{"compound": "ScHfN2", "space_group": "P63/mmc", "system": "(10-10) surface", "method": "r2SCAN+rVV10", "surface energy [J/m²]": 2.1}
{"compound": "monoclinic Ga2S3", "method": "G0W0 from r2SCAN (with r2SCAN's spin-orbit coupling added)", "calculated least direct gap by G0W0 with spin-orbit coupling [eV]": 3.38, "calculated excess of the least direct gap over the band gap by G0W0 with spin-orbit coupling [eV]": 0.00}
{"compound": "Cu8H", "space_group": "Fm-3m", "system": "no spin", "method": "r2SCAN", "energy of formation [eV per atom]": 0.1}
{"compound": "Zn2SiSe4", "space_group": "I-4", "method": "evGW0 from r2SCAN", "least direct gap by evGW0 [eV]": 3.32}
{"compound": "defect chalcopyrite CdAl2Te4", "method": "HSE06", "calculated least direct gap [eV]": 2.52, "calculated band gap with spin-orbit coupling [eV]": 2.23}
{"compound": "In2AsTe3", "space_group": "Immm", "system": "(103) face", "method": "RPBE", "work function [eV]": 4.2}
{"compound": "BaSr2O3", "space_group": "P-3m1", "method": "evGW0", "calculated band gap [eV]": 5.1}
{"compound": "Ca3Ni3Zn", "space_group": "Cmcm", "method": "r2SCAN+rVV10", "volume [Å³ per atom]": 19}